Calculated properties

Q: What does r2SCAN on PBEsol geometries give for Hf solute substituting for Nb at the edge dislocation with Burgers vector 1/2⟨111⟩ in Nb (space group No. 229) (dislocation with b = 1/2⟨111⟩ lying along ⟨112⟩ in the (110) slip plane, defect–image distance 8.0 Å along the line) (remark: this method missed its lab check in other metals)?
A: The binding energy to the dislocation (positive = attractive) is 0.45 eV.

Task: estimate the GGA-PBEsol result for Sb substituting for Si at the coincidence interface of tetragonal MoSi2(110) with Ru(0001) (one solute atom per 1.24 nm², matched at 7:19 surface cells, rotated by 4.2°, Ru strained by 1.6% and 1.3%) (remark: the same calculation in r2SCAN missed its lab check; an idealized interface, with no sites tried inside the Ru; the conductor would break within itself first).
Answer: Rice-Wang strengthening energy per solute atom (positive = strengthening, negative = embrittling), solute remaining on the Ru surface -2.09 eV

Task: estimate the HSE06 on r2SCAN+rVV10 geometries result for monoclinic Hf<sub>0.5</sub>Zr<sub>0.5</sub>O<sub>2</sub> of space group P21/c doped with La at a 6.25% cation-site fraction and Cl at a 3.12% anion-site fraction (stress-free, Hf<sub>15</sub>Zr<sub>15</sub>La<sub>2</sub>O<sub>62</sub>Cl<sub>2</sub> SQS supercell, one configuration) (remark: not checked against measurements).
Answer: energy of the highest filled state with respect to the polar Pca2_1 phase's, with the anions as the alignment reference -0.07 eV and CBM position referenced to the CBM of the polar Pca21 phase, using anion alignment -0.16 eV

Task: estimate the RPBE at r2SCAN's lattice result for a defect pair of a S-for-P substitution and a H interstitial defect (S<sub>P</sub>–H<sub>i</sub>) in GaP (charge 0, C3v symmetry, local vibrational mode: the 2nd highest of 3 found about its light atoms, a bend or wag of H across its bond to Ga, 2-fold degenerate).
Answer: harmonic vibrational frequency (64-site supercell, single k-point) 780 cm-1

Q: What does LC-ωPBE-D3(BJ)/SMD//B3LYP-D4 give for the aqueous cleavage of the Zr-O bond of ZrF3-OZr(OH)3 (a cluster model of ZrO2) by HF (3 further explicit waters, etchant at 1 mol/L, a path on which the metal first binds the new group) (remark: this method missed its lab check; includes the metal's uptake of water; the metal may hold too few waters; forms with a further bridge, which can be much lower, were left out)?
A: The ΔG(separated reactants → product complex) at 25 °C is -105.6 kJ mol⁻¹.

Q: What does PBEsol on HSE06 geometries give for a defect pair of an O-for-N substitution and an O-for-N substitution (O<sub>N</sub>–O<sub>N</sub>) in AlN (charge -1, spin 1/2, about C1 symmetry, nucleus: Al with 4 N at 1.87 to 1.90 Å, 3.2 Å from the atom with the most spin) (remark: this charge is never the stable one)?
A: The ²⁷Al C<sub>Q</sub> is 2.06 MHz and the Voronoi spin population of the atom is 0.010 electrons.

Task: estimate the r2SCAN+rVV10 on r2SCAN geometries result for borosilicate glass with 4 B per 15 Si and one extra Ir atom (charge q = +2, E<sub>F</sub> − E<sub>VBM</sub> = E<sub>g</sub>/2, mean of the per-cell minimum-energy sites) (remark: not checked against measurements; the glass is a bond-switching model).
Answer: E<sub>sol</sub> (ref. bulk Ir) 7.92 eV and solution energy referenced to the isolated Ir atom 0.34 eV

Task: estimate the harmonic transition-state theory on rev-vdW-DF2 result for the reaction RhF6* → RhF5* + F* on Rh(111) precovered with 15.9 Zn per nm² (1.01 nm² cell) (remark: this method missed its lab check on clean surfaces' barriers; may be too fast, as any rise to the separated fragments isn't counted; further bonds break past the saddle).
Answer: log10 of the reaction probability per gas-surface collision at 300 °C 0.0

Q: What does HSE give for an Y-for-Si substitution (Y<sub>Si</sub>) in 4H-CSi (at a cubic (k) Si lattice site, total spin moment 1 μB in the 0 charge state and 0 μB in the -1 charge state) (remark: such barriers missed their lab check, and real ones can be far lower)?
A: The classical electron capture barrier at charge 0 from the configuration coordinate diagram is 2.32 eV, the ΔE<sub>b</sub> for e⁻ capture (Marcus), initial charge state 0 is 2.07 eV and the activation barrier for capture of a hole at charge -1, Marcus model is 0.07 eV.

Q: What does r²SCAN give for a Ga atom (bonded to 5 O; to 4 O without the defect; 3.25 Å from the defect) at an O vacancy (charge +2; the missing O was bonded to 2 In and 1 Ga; nearest metals Ga at 2.0 Å, In at 2.3 Å, In at 2.5 Å, Ga at 2.7 Å and In at 3.0 Å) in amorphous ternary oxide containing indium and gallium in a mole ratio of 2 to 1 (remark: not checked against measurements; a learned potential made the glass; without the cell's charged background, about 0.2 eV higher per unit of positive charge; with the core hole its sign may differ)?
A: The Ga 1s XPS binding energy shift (initial-state approximation) referenced to the mean of all Ga sites in the defect-free film is -0.61 eV and the defect-induced initial-state shift in the Ga 1s binding energy of the same atom is -0.05 eV.

Task: estimate the PBEsol on rescaled r2SCAN geometries result for I bound to the Rh vacancy in RhSi (space group No. 62) (I coordinated by 5 Rh and 5 Si, one Si displaced from its site onto the Rh sublattice, vacancy formation energy included, I referenced to I2 gas and removed Rh to elemental Rh) (remark: not checked against measurements).
Answer: E<sub>sol</sub> (no ZPE) 5.74 eV and energy of dissolution (r2SCAN ZPVE included) 5.76 eV

Task: estimate the G0W0@ωB97X-D3(BJ)//ωB97X-D3(BJ) result for gaseous PCl2(NHMe) (name: dichloro(methylamino)phosphine) (remark: not checked against measurements).
Answer: vertical ionization energy from occupied level 13 (counted from the HOMO, degenerate levels as one) 23.0 eV, vertical ionization energy from occupied level 14 (counted from the HOMO, degenerate levels as one) 24.8 eV, vertical ionization energy from occupied level 15 (counted from the HOMO, degenerate levels as one) 26.0 eV and vertical ionization energy from occupied level 16 (counted from the HOMO, degenerate levels as one) 28.9 eV

Task: estimate the ωB97X-D3(BJ) result for the gas-phase reaction SiH<sub>2</sub>Cl<sub>2</sub> + PH<sub>3</sub> → PH<sub>2</sub>SiHCl<sub>2</sub> + H<sub>2</sub>.
Answer: R_Si–H (reacting bond in reactant 1) 1.47 Å, Mayer bond order in reactant 1 of the Si–H bond involved in the reaction 0.94, first reactant's Hirshfeld charge on silicon 0.35 e, H–P interatomic distance for the bond undergoing reaction in the second reactant 1.42 Å and Mayer bond order of the reacting H-P bond in the second reactant 0.98

Q: What does LDA on r2SCAN+rVV10 geometries give for an isolated slab of 4 cation layers cleaved from bulk brookite TiO<sub>2</sub> parallel to (210) (indexed with a = 9.2 Å, b = 5.4 Å, c = 5.1 Å, coverage of 7 H<sub>2</sub>O per 73 Å² on each surface) (remark: the same calculation in r2SCAN+rVV10 missed its lab check)?
A: The surface energy σ (mean of both faces, relative to the crystal and free H2O at 0 K) is -1.03 J m-2 and the adsorption energy per H<sub>2</sub>O relative to the bare film (negative if favorable) is -1.298 eV.

Q: What does RPBE//rev-vdW-DF2 give for Al(CH<sub>3</sub>)<sub>3</sub> on the Al/Co-terminated (110) surface of CoAl at an initial CH<sub>2</sub>CHCH<sub>2</sub> coverage of 3.3 nm⁻² (A = 0.91 nm²) (remark: the same calculation in rev-vdW-DF2 missed its lab check on clean surfaces; an adsorbed state may be short-lived; it may split as it lands)?
A: The adsorption energy penalty vs. the clean surface (positive = weaker binding) is 0.96 eV.

Q: What does RPBE//rev-vdW-DF2 give for the reaction 2 Ni(Me-amd)2(g) + 11/2 [AlH(CH3)2]2(g) → Ni2Al3(s) + 2 Al(Me-amd)(CH3)2(g) + 6 Al(CH3)3(g) + 2 CH3NC(CH3)NCH2(g) + 13/2 H2(g) (Me-amd: N,N'-dimethylacetamidinate) (remark: this method missed its lab check, putting depositions too far uphill)?
A: The reaction energy (electronic) is -2.19 eV, the Gibbs reaction energy at 200 °C, all gases at 1 bar each is -8.83 eV, the Gibbs reaction energy at 300 °C, all gases at 1 bar each is -10.07 eV and the Gibbs reaction energy at 400 °C, all gases at 1 bar each is -11.31 eV.

Q: What does r2SCAN molecular dynamics give for one impact of a neutral 15 eV Ar atom on reconstructed variant of F-bearing amorphous Al<sub>2</sub>O<sub>3</sub> (incident along the surface normal, aim point 0.1 Å from the topmost Al, trajectory 0.84 Å from F (1.3 Å above the top) and 0.10 Å from a top Al, T = 0 K, depth measured down from the topmost host atom (negative above)) (remark: one trajectory, not a mean; a learned potential made the glass)?
A: The ΔE<sub>pot</sub> at 1.3 fs is -0.02 eV, the ΔE<sub>pot</sub> at 8.9 fs is 0.11 eV, the ΔE<sub>pot</sub> at 16.7 fs is 1.42 eV, the ΔE<sub>pot</sub> at 23.5 fs is 4.20 eV, the ΔE<sub>pot</sub> at 25.5 fs is 4.26 eV and the ΔE<sub>pot</sub> at 37.2 fs is 1.90 eV.

Q: What does RPBE give for the •Ga≡N3 defect near the interface of SiO<sub>2</sub> on polar-face Al<sub>0.25</sub>Ga<sub>0.75</sub>N (0.6 Å into the Al0.25Ga0.75N from interface 1, the metal face, (0001), of Al0.25Ga0.75N against SiO2, total charge 0, reaction: among the atoms of Ga• + HCl, a step that breaks Ga-Cl, Ga-H, Ga-O and Cl-H and forms Al-Cl and O-H) (remark: one path at one site in one model; a more direct path may be much lower; may include a change elsewhere in the stack; not checked against measurements)?
A: The energy of the transition state with respect to the neutral dangling bond plus free HCl is 0.76 eV.

Task: estimate the rev-vdW-DF2 result for the band of the Si-O stretch of OH bonded to Si (mixed with the motion of the slab's own bonds; 5 modes per cell) at the reacting site after the step O-HfCl3* + Me2NNH2 → O-HfCl2(NHNMe2)* + HCl (earlier: HfCl4 binds at O-H and loses Cl as HCl) on α-cristobalite SiO<sub>2</sub>(101) surface with 4.9 single silanol groups per nm² (simulation cell of 1.6 nm²) (remark: not checked against measurements; the product may have lower forms).
Answer: IR intensity per cell with the field normal to the surface 50 km/mol

Task: estimate the r2SCAN+rVV10 result for a loss peak (mostly the antisymmetric deformation of CH3 bonded to N) in the infrared difference spectrum (after less before, reacting groups only, field normal to the surface, 20 cm-1 line width) of the step NMe2* + H* → HNMe2 (earlier: HNMe2 dissociates at a bond to H) on bare Mo(110) (1.1 nm² cell) (remark: such values missed their lab check in r2SCAN+rVV10; the product may have lower forms).
Answer: harm. freq. 1476 cm-1

Task: estimate the r2SCAN+rVV10 result for a (0001) slab in vacuum with 6 cation layers cleaved from bulk wurtzite GaN (space group P6_3mc) ((2×2) cell, Cl⁻(ads) on the + face, H⁺(ads) on the − face, 1 of each per 35 Å²) (remark: not checked against measurements; without spin, though a triplet is lower in r2SCAN+rVV10; it may have no barrier to the lower form; only metastable).
Answer: positive-polar-face mean bond length of Cl bound to 1 cation 2.18 Å, mean Bader charge, Cl with CN = 1 (cations), positive-polarization face -0.64 e, mean bond distance from N to its 4 nearest-neighbor cations at the surface the polarization points toward 1.96 Å and ⟨q<sub>Bader</sub>⟩ of N_4c at the positive polar surface -1.58 e

Task: estimate the HSE06 ΔSCF result for a Si atom (bonded to 4 O at 1.59 to 1.80 Å; 2.7 Å from the defect's centre; 4.5 Å into the amorphous SiO2 from the interface) at an O vacancy (charge +2; 5.7 Å into the amorphous SiO2 from the interface) in a stack of orthorhombic Hf0.5Zr0.5O2(100) on amorphous SiO2 (remark: atoms' shifts narrowly missed their lab check; one small model of the interface; the alloy is an ordered stand-in; includes a wider rearrangement of the stack; the frozen core made Si's shifts 12% too large in test molecules).
Answer: Si 2p core-level shift with respect to the mean binding energy in the interior of a-SiO<sub>2</sub> without the defect 1.23 eV

Q: What does r²SCAN give for a Ga atom (bonded to 4 O; to 5 O without the defect; 2.83 Å from the defect) at an O vacancy with one H 3.9 Å away (charge -1; as H on metal; the missing O was bonded to 3 Ga; the metals nearest to the vacant site are Ga at 1.3 Å, Ga at 1.5 Å, Zn at 1.8 Å, Zn at 3.2 Å and Zn at 3.3 Å) in amorphous ternary oxide containing gallium and zinc in a mole ratio of 1 to 1 (remark: such values missed their lab check; a learned potential made the glass; metals trap two of the electrons)?
A: The ⁷¹Ga QCC (C_Q) is 12.7 MHz and the quadrupole asymmetry parameter η is 0.54.

Q: What does r²SCAN give for substitutional potassium at the Σ7 (321)[-111] symmetric tilt grain boundary of fcc Au (GB doped with 1 K per 0.32 nm², tension along z (GB normal) at 0 K, ε<sub>xx</sub> = ε<sub>yy</sub> = 0, 44-site bicrystal, min. width 5.1 Å, inter-GB distance 12 Å, ε<sub>zz</sub> referred to the undoped bicrystal length, σ<sub>zz</sub> > 0 for tension) (remark: a rearranged structure's, as it has already given way in part)?
A: The σ<sub>n</sub> at ε = 18% is 5.1 GPa, the σ<sub>n</sub> at ε = 21% is 6.7 GPa and the σ<sub>n</sub> at ε = 21.75% is 7.1 GPa.